Compound & Symmetry & Method & Remark & Mixing energy relative to TiCu3 and TiAg3 in the Fm-3m structure [meV per atom] \\
\hline
Ag3Cu9Ti4 & #221 & MACE-MPA-0 (machine-learned potential) & doubtful: the cell and its end members may not have kept one structure & 14.18 \\